Within r2SCAN+rVV10, a shorted FeCAP made of (001)-oriented Pca21 Hf0.5Zr0.5O2 and Nb(110) electrodes (8 cation planes thick, ordered alloy, bcc Nb strained to fit the film, abrupt single-domain model, polarization counted from cubic fluorite, polarized from bottom to top, with one O moved from the film's outermost layer into the electrode at the bottom interface, one per 79 Å², neutral cell, planes counted from the interface that the polarization points away from) (remark: not checked against measurements) is found to have an out-of-plane polar displacement of cations relative to anions in cation layer 2 of 0.29 Å, an out-of-plane polar displacement of cations relative to anions in cation layer 3 of 0.29 Å, an out-of-plane polar displacement of cations relative to anions in cation layer 4 of 0.29 Å, an out-of-plane polar displacement of cations relative to anions in cation layer 5 of 0.29 Å, an out-of-plane polar displacement of cations relative to anions in cation layer 6 of 0.29 Å and an out-of-plane polar displacement of cations relative to anions in cation layer 7 of 0.30 Å.

Within r2SCAN+rVV10, a shorted FeCAP made of (001)-oriented Pca21 HfO2 and W(110) electrodes (8 cation planes thick, bcc W strained to fit the film, abrupt single-domain model, polarization counted from cubic fluorite, with 1/2 O removed for each outermost cation at its top interface, polarized toward the top interface, planes counted from the interface that the polarization points away from) (remark: not checked against measurements) is found to have an out-of-plane polar displacement of cations relative to anions in cation layer 2 of 0.26 Å, an out-of-plane polar displacement of cations relative to anions in cation layer 3 of 0.27 Å, an out-of-plane polar displacement of cations relative to anions in cation layer 4 of 0.28 Å, an out-of-plane polar displacement of cations relative to anions in cation layer 5 of 0.28 Å, an out-of-plane polar displacement of cations relative to anions in cation layer 6 of 0.28 Å and an out-of-plane polar displacement of cations relative to anions in cation layer 7 of 0.28 Å.

a short-circuited Ir(111)/Hf0.5Zr0.5O2(111)/Ir(111) capacitor with the film in the ferroelectric Pca2_1 phase (6 cation planes thick, ordered alloy, fcc Ir strained to fit the film, abrupt single-domain model, polarization counted from cubic fluorite, with 1/2 O removed and 1/2 F added for each outermost cation at its top interface, polarized away from the top interface, planes counted from the interface that the polarization points away from) was studied in r2SCAN+rVV10 (remark: not checked against measurements), where its out-of-plane polar displacement of cations relative to anions in cation layer 2 equals 0.18 Å, its out-of-plane polar displacement of cations relative to anions in cation layer 3 equals 0.19 Å, its out-of-plane polar displacement of cations relative to anions in cation layer 4 equals 0.19 Å, its out-of-plane polar displacement of cations relative to anions in cation layer 5 equals 0.18 Å and its out-of-plane polar displacement of cations relative to anions in cation layer 6 equals 0.25 Å.

Within r2SCAN+rVV10, a shorted capacitor of polar (Pca21) ZrO2 (001) on Ti-ended TiN(111) and under Mo(110) (8 cation planes thick, rock-salt TiN and bcc Mo strained to fit the film, abrupt single-domain model, polarization counted from cubic fluorite, polarized away from the top interface, planes counted from the interface that the polarization points away from) (remark: not checked against measurements) is found to have an out-of-plane polar displacement of cations relative to anions in cation layer 2 of 0.20 Å, an out-of-plane polar displacement of cations relative to anions in cation layer 3 of 0.22 Å, an out-of-plane polar displacement of cations relative to anions in cation layer 4 of 0.22 Å, an out-of-plane polar displacement of cations relative to anions in cation layer 5 of 0.23 Å, an out-of-plane polar displacement of cations relative to anions in cation layer 6 of 0.22 Å and an out-of-plane polar displacement of cations relative to anions in cation layer 7 of 0.21 Å.

Within r2SCAN+rVV10, an MFM capacitor at V = 0 (film: Pca21 HfO2 (001), both electrodes: IrO2 (100) with O termination) (8 cation planes thick, rutile IrO2 strained to fit the film, abrupt single-domain model, polarization counted from cubic fluorite, polarized from bottom to top, with one O moved from the film's outermost layer into the electrode at the bottom interface, one per 79 Å², neutral cell, planes counted from the interface that the polarization points away from) (remark: not checked against measurements; the electrode is strained by up to 5.1%; the film became distorted at an interface) is found to have an out-of-plane polar displacement of cations relative to anions in cation layer 2 of 0.12 Å, an out-of-plane polar displacement of cations relative to anions in cation layer 3 of 0.20 Å, an out-of-plane polar displacement of cations relative to anions in cation layer 4 of 0.21 Å, an out-of-plane polar displacement of cations relative to anions in cation layer 5 of 0.21 Å, an out-of-plane polar displacement of cations relative to anions in cation layer 6 of 0.20 Å and an out-of-plane polar displacement of cations relative to anions in cation layer 7 of 0.20 Å.

an MFM capacitor at V = 0 (film: Pca21 Hf0.5Zr0.5O2 (001), both electrodes: NbN (111) with Nb termination) (8 cation planes thick, ordered alloy, rock-salt NbN strained to fit the film, abrupt single-domain model, polarization counted from cubic fluorite, polarized from bottom to top, with one O moved from the film's outermost layer into the electrode at the top interface, one per 79 Å², neutral cell, planes counted from the interface that the polarization points away from) was studied in r2SCAN+rVV10 (remark: not checked against measurements; an electrode reconstructed), where its out-of-plane polar displacement of cations relative to anions in cation layer 2 equals 0.25 Å, its out-of-plane polar displacement of cations relative to anions in cation layer 3 equals 0.27 Å, its out-of-plane polar displacement of cations relative to anions in cation layer 4 equals 0.27 Å, its out-of-plane polar displacement of cations relative to anions in cation layer 5 equals 0.27 Å, its out-of-plane polar displacement of cations relative to anions in cation layer 6 equals 0.27 Å and its out-of-plane polar displacement of cations relative to anions in cation layer 7 equals 0.26 Å.

Within r2SCAN+rVV10, a short-circuited Pt(111)/Hf0.5Zr0.5O2(111)/Pt(111) capacitor with the film in the ferroelectric Pca2_1 phase (6 cation planes thick, ordered alloy, fcc Pt strained to fit the film, abrupt single-domain model, polarization counted from cubic fluorite, with Al in place of all the outermost cations and 1/2 O removed for each outermost cation at its top interface, polarized away from the top interface, planes counted from the interface that the polarization points away from) (remark: not checked against measurements; an electrode reconstructed) is found to have an out-of-plane polar displacement of cations relative to anions in cation layer 2 of 0.16 Å, an out-of-plane polar displacement of cations relative to anions in cation layer 3 of 0.17 Å, an out-of-plane polar displacement of cations relative to anions in cation layer 4 of 0.17 Å, an out-of-plane polar displacement of cations relative to anions in cation layer 5 of 0.16 Å and an out-of-plane polar displacement of cations relative to anions in cation layer 6 of 0.23 Å.